Simulation summary

We ran r2SCAN meta-GGA on Nb5C2Ge2Sn [R3m, rhombohedral] and found that its formation enthalpy is 0.20 eV/atom.

When the tungsten molybdenum nitride WMoN [R3m, rhombohedral] (fixed TaMoN cell) is calculated with DFT (PBE), the average nearest-neighbour interatomic distance is 2.194 Å and the mean distance d_avg of the 3 nearest atoms from the W site is 2.192 Å.

We ran rev-vdW-DF2 on WMoSe3Te [P3m1, trigonal] (+1.6% (0001) biaxial strain, out-of-plane dimension fixed) and found that its frequency of the lowest Γ-point optical mode (negative values denote imaginary frequencies) is 23.28 cm⁻¹.

When the tantalum niobium vanadium nitride TaNbVN3 [P-6m2, hexagonal] (P-6m2 ordered phase, 14% dissimilar pairs) is calculated with DFT (PBEsol) (remark: doubtful: it includes the strain energy of another functional's geometry), the energy relative to the ordered P3m1 structure is -0.180 meV atom⁻¹.

When In2Ga2S2TeSe [P3, trigonal] is calculated with PET-MAD-S 1.6+D3(BJ) (machine-learned potential), the bulk modulus K is 24 GPa.

When the gadolinium gallium aluminum oxide GdGa2AlO6 [R3, rhombohedral] is calculated with MACE-MPA-0 (machine-learned potential), the formation enthalpy is -2.61 eV/atom.

We ran HSE06@PBE on AgInI2 [I4/mcm] and found that its theoretical direct gap Eg,dir is 1.274 eV.

When 2H-ScCuO2 [P63/mmc] (-2.4% biaxial strain in the (10-10) plane) is calculated with PET-OMat-S+D3(BJ) (machine-learned potential) (remark: without LO-TO splitting), the highest phonon wavenumber at q = 0 (without LO–TO splitting) is 793 cm⁻¹.

We ran PBE+U on CuVGe2O6 [C2/c, monoclinic] and found that its maximum spin magnetic moment on a single atom is 2.020 Bohr magnetons.

We ran CHGNet 0.3.0 (machine-learned potential) on WHf2SiO8 [P2, monoclinic] and found that its G_Hill is 59.52 GPa, its Young's modulus E in the Hill approximation is 162.1 GPa, its Voigt-Reuss-Hill Poisson ratio ν_VRH is 0.362, its aggregate compressional wave velocity VP is 5.651 km s⁻¹, its polycrystalline shear wave velocity is 2.629 km s⁻¹ and its elastic-constant Debye temperature TD is 394.0 K.

When the magnesium bromide MgBr2 [R-3m, rhombohedral] (fixed MgCl2 cell) is calculated with PET-MAD-S 1.6+D3(BJ) (machine-learned potential), the G_Hill is 28.24 GPa, the Young's modulus E in the Hill approximation is 73.39 GPa, the stiffness matrix element C11 is 112.3 GPa, the stiffness matrix element C12 is 41.24 GPa, the stiffness matrix element C13 is 36.58 GPa and the stiffness matrix element C33 is 97.37 GPa.

When GeSiO4 [P6_3mc, hexagonal] (at a pressure of 20 GPa) is calculated with DFT (PBEsol), the theoretical direct gap Eg,dir is 5.138 eV.

When SnSiC2 [P3m1, trigonal] is calculated with DFT (PBEsol), the CBM effective mass is 0.33 m0.

We ran MACE-MPA-0 (machine-learned potential) on the strontium lead ruthenium oxide SrPbRu2O6 [Pmma, orthorhombic] (Pmma ordered phase, 67% dissimilar pairs) and found that its V/N is 12.7 Å³/atom.

We ran DFT (PBE) on LiPd4CuAl2 [R-3m] and found that its DOS near EF (about ±0.2 eV) is 0.410 states/eV per atom.

When the lutetium manganese silicide LuMnSi3 [P6_3/mmc, hexagonal] is calculated with DFT (PBE), the a is 5.770 Å and the lattice parameter c is 5.379 Å.